Simulation summary

Q: What does r2SCAN+rVV10 give for the reaction O-H* + VCl4 → O-VCl3* + HCl (first ligand exchange) on hydroxylated α-Al$_2$O$_3$(0001) with 15.3 bridging OH/nm² (1.37 nm² supercell) (remark: other bonds change too)?
A: The V-O bond length of the newly formed bond in the product is 1.76 Å.